Simulation summary

formula	symmetry	method	result
Hf4PtCo	P4/mmm	GGA-PBEsol	bulk modulus K 153 GPa
MgCdSeTe	#160	BEEF-vdW	lowest q = 0 optical phonon frequency ν_opt (minus sign if imaginary) 42.04 cm⁻¹